Compound & Space group & System & Method & Result \\
\hline
CaP & P-62m & Pb substituting for P (site 1 of 2), 1 in 18 & DFT-HSE06 & computed widest gap near the Fermi level 0.470 eV \\
Ga$_3$SeS$_2$ & - & nanosheet & DFT-HSE06 & computed widest gap near the Fermi level 3.128 eV; computed gap between filled and empty levels 3.128 eV \\
Na$_3$TeH & No. 221 & neutral Te vacancy, simulation box of 40 atoms & vdW-DF2 & computed widest gap near the Fermi level 1.201 eV; computed gap between filled and empty levels 0.461 eV \\
Cu2HgGeS3Se & Cm & In substituting for Hg, 1 in 4 & HSEsol & computed widest gap near the Fermi level 0.591 eV; computed gap between filled and empty levels 0.000 eV \\
LuSbI6 & C2 & Se substituting for I (site 3 of 3), 1 in 24 & HSE06+D3(BJ) & computed widest gap near the Fermi level 2.325 eV; net spin moment of the cell 1 μB; largest spin moment on one atom 0.506 μB \\
Sn3S2Se4 & - & sheet & LAK & computed widest gap near the Fermi level 1.480 eV; computed gap between filled and empty levels 1.480 eV \\
HgZn7S4Te4 & P3m1 & neutral S vacancy (site 4 of 4), 48-atom cell & DFT-HSE06 & computed widest gap near the Fermi level 0.635 eV; computed gap between filled and empty levels 0.635 eV \\
AgBiW2O8 & C2/m & neutral W vacancy (4-fold site), 24-atom cell & DFT-PBEsol & computed widest gap near the Fermi level 1.192 eV; computed gap between filled and empty levels 0.108 eV \\